Computed values

ScBiTe3, neutral vacant scandium site (VSc) in a sheet, 35-atom supercell, referenced to the pure elements; r2SCAN+D3(BJ)-ATM; formation enthalpy: 5.64 eV
RhBr3 (C2/m), 2D sheet, layer count 1; HSE06+D3; theoretical lowest direct bandgap: 3.002 eV
CoSeBr (C2/m), sheet, 1 layer; LDA; EA: 4.69 eV
IrO2 (Pa-3), phosphorus substitutional on oxygen (PO), 1 of 16 replaced; HSE06; DOS within ~0.4 eV of EF: 0.397 states/eV per atom